Calculated properties

Within hybrid DFT (HSE06), a Rh interstitial in monoclinic HfO2 (charge 0, spin 1/2, about C1 symmetry, nucleus: Hf with 7 O at 2.04 to 2.35 Å, 2.9 Å from the atom with the most spin) (remark: hardly checked against measurements for such a metal; this charge is never the stable one; the isotropic part lacks core polarization) is found to have a principal ¹⁷⁷Hf hyperfine value (smallest in size) of -4.01 MHz, a principal ¹⁷⁷Hf hyperfine value (middle in size) of -4.32 MHz and a principal ¹⁷⁷Hf hyperfine value (largest in size) of -4.89 MHz.